Calculations on Re randomly substituted for W in cubic W (Im3̄m, #229) (c = 6.0/100 per lattice site) with LDA on PBEsol geometries yield a density of states at the Fermi level of 0.58 states/(eV atom).